formula & space group & theory & interband ε2 (0.5 eV) & interband ε2 (0.75 eV) & interband ε2 (1 eV) & interband ε2 (1.25 eV) & interband ε2 (1.5 eV) & interband ε2 (2 eV) \\
\hline
Ni3ZnSi5 & C2/c & r²SCAN & 65 & 33 & 16 & 9.3 & 7.4 & 7.8 \\